Simulation summary

Compound	Symmetry	Case	Theory	Remark	Result
Ti2AlN	P6_3/mmc	V_Ti–O complex, O coordination: 3 Al + 1 Ti, vacancy E_f included, O ref.: H2O with H2 evolved, Ti ref.: pure element	r2SCAN+rVV10 on rescaled r2SCAN geometries	not checked against measurements	E_sol (no ZPE) 2.21 eV; impurity solution energy after r2SCAN zero-point correction 2.00 eV
galena (PbS)	Fm-3m	Ca on Pb's site	DD-RSH-CAM	this method missed its lab check	only stable charge state 0.00 e
Si2N2O	Cmc21	Ni on Si's site, charge 0, spin 2, about C1 symmetry, nucleus: Si with 1 O at 1.61 Å and 3 N at 1.71 to 1.76 Å, 3.1 Å from the atom with the most spin	PBEsol on HSE06 geometries	the isotropic part lacks core polarization	A_iso(²⁹Si) 4.43 MHz; anisotropic ²⁹Si hyperfine constant b (A∥ = a + 2b) -0.38 MHz
interstitial hydrogen near the interface between amorphous Al2O3 and the underlying amorphous Si3N4	-	depth of 3.8 Å in amorphous Si3N4 from interface 2, 1 N neighbor(s) in charge state +1, 1 Si neighbor(s) in charge state -1	HSE06	one site in one model	total spin moment in charge state +1 0.00 μ_B; nearest-neighbor distance of the H atom, to N, charge state +1 1.016 Å; partial charge of the hydrogen atom from intrinsic atomic orbitals, charge state +1 0.33 e
protolytic elimination of HF from GaClF2 + HCl to form GaCl2F in the gas phase	-	-	ωB97X-D3(BJ)	-	length of the newly formed Ga–Cl bond in the first product 2.10 Å; MBO of the newly formed Ga–Cl bond in product 1 1.20; charge on Ga in the first product from Hirshfeld population analysis 0.62 e; newly formed H–F bond distance in product 2 0.93 Å; BO_Mayer(H–F) of the new bond in product 2 0.97
gaseous Mn(CO)5	-	name: pentacarbonylmanganese	binary-encounter-Bethe (BEB) theory on G0W0 levels//ωB97X-D3(BJ)	not checked against measurements	rate coefficient for ionization by electron impact (Maxwell–Boltzmann distribution, k_BT_e = 2 eV) 5e-16 m³/s; rate coefficient for ionization by electron impact (Maxwell–Boltzmann distribution, k_BT_e = 3 eV) 3.2e-15 m³/s; rate coefficient for ionization by electron impact (Maxwell–Boltzmann distribution, k_BT_e = 5 eV) 1.9e-14 m³/s; rate coefficient for ionization by electron impact (Maxwell–Boltzmann distribution, k_BT_e = 10 eV) 1.1e-13 m³/s
a Ga vacancy with added H near the interface of amorphous HfO2 on amorphous InGaZnO4	-	1.0 Å into the amorphous InGaZnO4 from interface 1	HSE06	one site in one model; shallow levels aren't counted; the defect moves or rebonds away from this site; includes a wider rearrangement of the stack; a broken-symmetry spin state; its depth differs with its charge	stable charge state at the VBM of amorphous InGaZnO4 4 e; equilibrium defect charge in the n-type limit, E_F = E_C of amorphous InGaZnO4 -2 e
a-In-Ga-O (cation ratio In:Ga = 1:5)	-	Ga atom (bonded to 4 O; 2.83 Å from the defect) at interstitial H (charge +1; as a hydroxyl; nearest metals Ga at 2.4 Å, Ga at 2.5 Å, Ga at 2.6 Å, Ga at 2.8 Å and Ga at 3.1 Å)	HSE06 on r2SCAN geometries	such values missed their lab check; a learned potential made the glass; includes a lasting rearrangement of the glass	gallium-71 quadrupolar coupling C_Q 17.4 MHz
adsorbate-free Si0.5Ge0.5(100)-p(2×2) (buckled dimers)	-	etch step ClF3(g) → ClF (near the surface, with no covalent bond to it) + F (on 1 Ge) + F (on 1 Si) (ClF3 breaking its Cl-F bond), lateral cell size: 1.22 nm²	RPBE//r2SCAN+rVV10	not checked against measurements; a lower product lies off this path; one random arrangement of the alloy	reaction energy ΔE_r (product relative to isolated reactants) -5.73 eV
MgO	Fm-3m	N on O's site, net spin 2 μB at charge +1 and 1 μB at charge 0	HSE06	-	charge-state transition level (+1/0) referenced to the VBM 1.08 eV; charge-state transition level (+1/0) under the CBM 5.46 eV
a Si dangling bond (backed by three O) with added S near the interface of SiO2 on Si0.75Ge0.25(110) strained to Si	-	4.3 Å into the amorphous SiO2 from interface 2	TASK	one site in one model; shallow levels aren't counted; a lower structure may be missing	lowest-energy charge state over the entire Si0.75Ge0.25 bandgap -1 e
PdSi	Pnma	unsupported (100) film with a thickness of 0.84 nm, made, 12 atomic layers thick, terminated on each side by Si 0.97 Å above the next Pd plane before relaxation, current in the [010] direction at 300 K	RPBE on rescaled r2SCAN geometries	not checked against measurements	ballistic electrical conductance per unit width with a rigid -0.2 eV shift of the Fermi level 6.07 G₀/nm; ballistic electrical conductance per unit width with a rigid -0.1 eV shift of the Fermi level 5.26 G₀/nm; ballistic electrical conductance per unit width with a rigid +0.1 eV shift of the Fermi level 5.18 G₀/nm; ballistic electrical conductance per unit width with a rigid +0.2 eV shift of the Fermi level 5.09 G₀/nm